aqueous oxidation of the Si-B bond of SiF3-BH3⁻ (a cluster model of boron-doped silicon) by peracetic acid, 3 further explicit waters, etchant at 1 mol/L, an alternative to the lowest path found, one-step oxidation / ωB97M-V/C-PCM//B3LYP-D4 (remark: this method missed its lab check) / free energy of activation ΔG_act (25 °C, max. rise from reactants or any prior minimum): 129.8 kJ/mol
nucleophilic cleavage of the Si–O bond in Si(OH)3-OH by aqueous F⁻, 4 further explicit waters, etchant at 1 mol/L, associative path / PBE0-D3(BJ)/SMD//B3LYP-D4 (remark: this method missed its lab check) / free energy of activation ΔG_act (25 °C, max. rise from reactants or any prior minimum): 70.2 kJ/mol / log10 of the per-bond transition state theory rate in s⁻¹ at 25 °C in 1 M etchant: 0.5
hydrolysis of the Si–O bond in the SiO2 cluster model Si(OH)F2-OSiH3 by H2O in aqueous solution, 1 further explicit water, in pure water, an alternative to the lowest path found, associative path / r²SCAN-D4/SMD//B3LYP-D4 (remark: this method missed its lab check) / free energy of activation ΔG_act (25 °C, max. rise from reactants or any prior minimum): 56.2 kJ/mol
NH2O⁻ attack on a GeH(OH)2-SiH3 cluster representing SiGe with Ge–Si bond rupture in aqueous medium, 3 further explicit waters, etchant at 1 mol/L, associative path / ωB97M-V/C-PCM//B3LYP-D4 (remark: this method missed its lab check; ωB97M-V's barriers for Ge and SiGe are far above those from measured etch rates) / free energy of activation ΔG_act (25 °C, max. rise from reactants or any prior minimum): 80.3 kJ/mol / log10 of the per-bond transition state theory rate in s⁻¹ at 25 °C in 1 M etchant: -1.3
OH⁻-mediated Si–N bond breaking with N(CH3)4⁺ participation in the SiCN model compound Si(CH3)(NH2)2-NHSiH3 in water, 3 further explicit waters, etchant at 1 mol/L, its parts already together, an alternative to the lowest path found, associative path / LC-ωPBE-D3(BJ)/SMD//B3LYP-D4 (remark: this method missed its lab check; ωB97M-V's Si-N barriers are far below those from measured etch rates) / free energy of activation ΔG_act (25 °C, max. rise from reactants or any prior minimum): 85.8 kJ/mol
HO2⁻ oxidation of the Si-Si bond in SiF3-Si(SiH3)2GeH3, a cluster model of SiGe, in water, 3 further explicit waters, etchant at 1 mol/L, an alternative to the lowest path found, multistep oxidation / r²SCAN-D4/SMD//B3LYP-D4 (remark: this method missed its lab check; rough, as a constrained structure stands in for a saddle) / free energy of activation ΔG_act (25 °C, max. rise from reactants or any prior minimum): 32.4 kJ/mol
rupture of the Si–N linkage upon OH⁻ attack on SiF3–NHSiH3 (a molecular model of silicon nitride) in aqueous media, 4 further explicit waters, etchant at 1 mol/L, an alternative to the lowest path found, associative path / DLPNO-CCSD(T)/CBS//B3LYP-D4 plus ωB97M-V/SMD solvation (remark: this method missed its lab check; ωB97M-V's Si-N barriers are far below those from measured etch rates) / free energy of activation ΔG_act (25 °C, max. rise from reactants or any prior minimum): 59.3 kJ/mol
aqueous cleavage of the In-O bond of In(OH)2(H2O)-OSn(OH)3 (a cluster model of an oxide of In, Ga, Zn or Sn, such as IGZO or ITO) by F⁻, 3 further explicit waters, etchant at 1 mol/L, a path on which the metal first binds the new group / ωB97M-V/SMD//B3LYP-D4 (remark: this method missed its lab check; the metal has fewer neighbors than in many solids, so may react far more easily than its film; the metal may hold too few waters; ωB97M-V's barriers on metals are below measured ones; forms with a further bridge, which can be much lower, were left out) / free energy of activation ΔG_act (25 °C, max. rise from reactants or any prior minimum): 41.8 kJ/mol / log10 of the per-bond transition state theory rate in s⁻¹ at 25 °C in 1 M etchant: 5.5
the aqueous cleavage of the Si-Si bond of SiF3-SiH2PH2 (a cluster model of phosphorus-doped silicon) by HF2⁻, 3 further explicit waters, etchant at 1 mol/L, associative path / ωB97M-V/SMD//B3LYP-D4 (remark: this method missed its lab check) / free energy of activation ΔG_act (25 °C, max. rise from reactants or any prior minimum): 54.8 kJ/mol / log10 of the per-bond transition state theory rate in s⁻¹ at 25 °C in 1 M etchant: 3.2 / log10 of the dilute-limit bimolecular TST rate constant per bond in M⁻¹ s⁻¹ at 25 °C: 6.3
the aqueous cleavage of the Si-H bond of SiH2(CH3)-H (a cluster model of hydrogen-rich SiC or SiCO) by F⁻, 3 further explicit waters, etchant at 1 mol/L, associative path / r²SCAN-D4/SMD//B3LYP-D4 (remark: this method missed its lab check) / free energy of activation ΔG_act (25 °C, max. rise from reactants or any prior minimum): 90.6 kJ/mol / log10 of the per-bond transition state theory rate in s⁻¹ at 25 °C in 1 M etchant: -3.1
hydrolysis of the Ta–O bond in the Ta2O5 cluster model TaO(OH)2-OTaO(OH)2 by H2O in aqueous solution, 3 further explicit waters, in pure water, hydrolysis / PBE0-D3(BJ)/SMD//B3LYP-D4 (remark: this method missed its lab check; the metal has fewer neighbors than in many solids, so may react far more easily than its film; the metal may hold too few waters; ωB97M-V's barriers on metals are below measured ones; forms with a further bridge, which can be much lower, were left out) / free energy of activation ΔG_act (25 °C, max. rise from reactants or any prior minimum): 52.1 kJ/mol / lg(k/s⁻¹) per bond from Eyring theory in pure H2O at 25 °C: 3.7
aqueous OH⁻ attack breaking the Ge-O bond of GeH(SiH3)2-OH (SiGe cluster model), 3 further explicit waters, etchant at 1 mol/L, associative path / LC-ωPBE-D3(BJ)/SMD//B3LYP-D4 (remark: this method missed its lab check) / free energy of activation ΔG_act (25 °C, max. rise from reactants or any prior minimum): 41.8 kJ/mol / log10 of the per-bond transition state theory rate in s⁻¹ at 25 °C in 1 M etchant: 5.5
the aqueous cleavage of the Si-Si bond of SiH(SiH3)F-SiH3 (a cluster model of silicon) by acid hydrolysis with H3O⁺, 3 further explicit waters, etchant at 1 mol/L, an alternative to the lowest path found, direct path with no adduct / ωB97M-V/C-PCM//B3LYP-D4 (remark: this method missed its lab check; probably too high, as the hydronium must stay beside the bond) / free energy of activation ΔG_act (25 °C, max. rise from reactants or any prior minimum): 192.1 kJ/mol
Ge(OH)3-GeH3 germanium cluster model with its Ge-Ge bond oxidized by H2O2 and HCl in aqueous solution, 3 further explicit waters, etchant at 1 mol/L, its parts already together, an alternative to the lowest path found, multistep oxidation / PBE0-D3(BJ)/SMD//B3LYP-D4 (remark: this method missed its lab check; ωB97M-V's barriers for Ge and SiGe are far above those from measured etch rates) / free energy of activation ΔG_act (25 °C, max. rise from reactants or any prior minimum): 98.1 kJ/mol
the aqueous cleavage of the Hf-O bond of Hf(OH)3-OTi(OH)3 (a cluster model of doped or mixed HfO2) by HF, 3 further explicit waters, etchant at 1 mol/L, an alternative to the lowest path found, a path on which the metal first binds the new group / ωB97M-V/C-PCM//B3LYP-D4 (remark: this method missed its lab check; the metal has fewer neighbors than in many solids, so may react far more easily than its film; the metal may hold too few waters; ωB97M-V's barriers on metals are below measured ones; forms with a further bridge, which can be much lower, were left out) / free energy of activation ΔG_act (25 °C, max. rise from reactants or any prior minimum): 83.3 kJ/mol
aqueous cleavage of the Si-Si bond of SiF3-SiH2BH3⁻ (a cluster model of boron-doped silicon) by F⁻, 3 further explicit waters, etchant at 1 mol/L, associative path / ωB97M-V/SMD//B3LYP-D4 (remark: this method missed its lab check; continuum solvation is poor at so high a charge; a lower path may exist) / free energy of activation ΔG_act (25 °C, max. rise from reactants or any prior minimum): 131.5 kJ/mol / log10 of the per-bond transition state theory rate in s⁻¹ at 25 °C in 1 M etchant: -10.2 / log10 of the dilute-limit bimolecular TST rate constant per bond in M⁻¹ s⁻¹ at 25 °C: -10.2
Zn–S bond cleavage in Zn(OH)(H2O)2-SH (a cluster model of ZnS) by H3PO4 in aqueous solution, 3 further explicit waters, etchant at 1 mol/L, a second alternative to the lowest path found, a path on which the metal first binds the new group / LC-ωPBE-D3(BJ)/SMD//B3LYP-D4 (remark: this method missed its lab check; the metal has fewer neighbors than in many solids, so may react far more easily than its film; the metal may hold too few waters; ωB97M-V's barriers on metals are below measured ones) / free energy of activation ΔG_act (25 °C, max. rise from reactants or any prior minimum): 71.4 kJ/mol
the aqueous oxidation of the Si-H bond of Si(SiH3)2F-H (a cluster model of silicon) by peracetic acid with HF, 3 further explicit waters, etchant at 1 mol/L, its parts already together, multistep oxidation / PBE0-D3(BJ)/SMD//B3LYP-D4 (remark: this method missed its lab check) / free energy of activation ΔG_act (25 °C, max. rise from reactants or any prior minimum): 79.2 kJ/mol / log10 of the Eyring rate constant per bond (s⁻¹) at 25 °C and 1 M preassociated etchant: -1.1
the aqueous oxidation of the Ge-Si bond of GeF3-SiH3 (a cluster model of SiGe) by H2O2, 3 further explicit waters, etchant at 1 mol/L, multistep oxidation / ωB97M-V/SMD//B3LYP-D4 (remark: this method missed its lab check; ωB97M-V's barriers for Ge and SiGe are far above those from measured etch rates) / overall free-energy barrier ΔG‡ (25 °C, largest climb from the reactants or any earlier minimum, even an off-pathway one): 72.4 kJ/mol / log10 of the per-bond transition state theory rate in s⁻¹ at 25 °C in 1 M etchant: 0.1
aqueous oxidation of the Si-P bond of SiH2(OH)-PH2 (a cluster model of phosphorus-doped silicon) by peracetic acid, 3 further explicit waters, etchant at 1 mol/L, a second alternative to the lowest path found, multistep oxidation / PBE0-D3(BJ)/SMD//B3LYP-D4 (remark: this method missed its lab check) / free energy of activation ΔG_act (25 °C, max. rise from reactants or any prior minimum): 84.1 kJ/mol
the aqueous cleavage of the Si-C bond of Si(OH)3-CH2SiH3 (a cluster model of SiC or SiCO) by water, 6 further explicit waters, in pure water, associative path / LC-ωPBE-D3(BJ)/SMD//B3LYP-D4 (remark: this method missed its lab check) / free energy of activation ΔG_act (25 °C, max. rise from reactants or any prior minimum): 185.3 kJ/mol / lg(k/s⁻¹) per bond from Eyring theory in pure H2O at 25 °C: -19.7
Sn–O bond cleavage in Sn(OH)F2-OSn(OH)3 (a cluster model of SnO2) by H3PO4 in aqueous solution, 3 further explicit waters, etchant at 1 mol/L, a path on which the metal first binds the new group / ωB97M-V/C-PCM//B3LYP-D4 (remark: this method missed its lab check; rough, as its top isn't a saddle; the metal has fewer neighbors than in many solids, so may react far more easily than its film; the metal may hold too few waters; ωB97M-V's barriers on metals are below measured ones; forms with a further bridge, which can be much lower, were left out) / free energy of activation ΔG_act (25 °C, max. rise from reactants or any prior minimum): 51.8 kJ/mol / log10 of the per-bond transition state theory rate in s⁻¹ at 25 °C in 1 M etchant: 3.7
the aqueous cleavage of the Si-Si bond of SiH(SiH3)(OH)-SiH3 (a cluster model of silicon) by HF with H3O⁺, 3 further explicit waters, etchant at 1 mol/L, its parts already together, an alternative to the lowest path found, associative path / LC-ωPBE-D3(BJ)/SMD//B3LYP-D4 (remark: this method missed its lab check) / free energy of activation ΔG_act (25 °C, max. rise from reactants or any prior minimum): 127.9 kJ/mol
SiF3-SiH(SiH3)2 + CH3CO3H reaction (aqueous Si-Si oxidation, cluster model of Si), 3 further explicit waters, etchant at 1 mol/L, multistep oxidation / r²SCAN-D4/SMD//B3LYP-D4 (remark: this method missed its lab check) / free energy of activation ΔG_act (25 °C, max. rise from reactants or any prior minimum): 24.9 kJ/mol / log10 of the per-bond transition state theory rate in s⁻¹ at 25 °C in 1 M etchant: 8.4